DFT results

C4Cl3CoO4Pb [R3] was studied in LDA+U, where its electron effective mass m* equals 1.40 mₑ.

Within PET-OMat-S+D3(BJ) (machine-learned potential), Ag3VSSe3 [R3m] is found to have a lowest zone-center optical phonon frequency (negative if imaginary) of 25.06 cm⁻¹.

tetragonal Co3Ru3NbTa [P-4m2] was studied in rVV10, where its calculated VBM–CBM gap equals 0.00 eV.

Within GGA-PBEsol, cubic PdBr2 [Pa-3] is found to have an incompressibility of 76 GPa.

B2 InRh (+1.5% uniaxial strain parallel to [111]) was studied in HSEsol, where its electronic density of states near the Fermi level (within about 0.2 eV) equals 0.354 states/eV per atom and its mean Fermi speed equals 7.545 10⁵ m/s.

Within GGA-PBEsol, Mn2MoN [R3m] (+2% biaxial strain in the (11-20) plane) is found to have a calculated VBM–CBM gap of 0.00 eV.

Within HSE, SnSe2 [Pa-3] (remark: doubtful) is found to have a calculated min. direct gap of 0.436 eV. In the lab, SnSe2 (CdI2 type (C6), P-3m1) shows a smallest direct gap of 1.62 eV (direct transition, optical absorption).

Ag2CuNTe4 [I-4] was studied in EV93, where its electronic density of states near the Fermi level (within about 0.2 eV) equals 0.341 states/eV per atom.

Within GGA-PBEsol, trigonal Mo5WN3 [P3m1] (remark: without LO-TO splitting) is found to have a maximum zone-center phonon frequency (no LO-TO splitting) of 638 cm⁻¹.

Sr5Ga5Sn [P-6m2] was studied in PET-MAD-S 1.6 (machine-learned potential), where its average volume per atom equals 27.7 Å³ per atom.

Within r²SCAN, orthorhombic InHf3O [Cmcm] (keeping the Ti3InO lattice) is found to have an electronic density of states near the Fermi level (within about 0.2 eV) of 0.390 states/eV per atom.

Within r2SCAN-L, rhombohedral TiCoY2O6 [R-3] is found to have an electronic density of states near the Fermi level (within about 0.2 eV) of 0.809 states/eV per atom, a spin polarization P close to the Fermi level of -23.41 % and a maximum local spin moment of 1.772 μB.

tetragonal InCd2AuS4 [I-42m] was studied in HSE, where its ΔE_f equals -0.55 eV atom⁻¹.

Within GW (G₀W₀@PBEsol), zincblende GaN (-2.4% uniaxial strain parallel to [110]) is found to have a calculated min. direct gap of 2.862 eV. As measured, unstrained GaN (zinc-blende, F-43m) has a band gap of 3.27 eV (approximate value).

trigonal Cu2Co [P-3m1] ((0001) plane strained biaxially by -3%) was studied in GGA-PBEsol, where its lattice parameter a equals 2.403 angstrom, its c-axis lattice parameter equals 6.329 angstrom, its mass per unit volume equals 9.755 g/cc, its average distance from each atom to its closest neighbor equals 2.403 angstrom, its minimum first-shell distance around Cu equals 2.403 angstrom and its maximum first-shell bond length around copper equals 2.543 angstrom.

Within r2SCANh+SOC, hexagonal NbLiS2 [P-6m2] is found to have a calculated min. direct gap of 1.705 eV.